S at the (21-31) twin boundary in hcp Ru, one solute atom per 0.93 nm² by r²SCAN (remark: this method missed its lab check) => lowest segregation energy, referenced to a substitutional site in bulk Ru (negative values favour segregation) -2.42 eV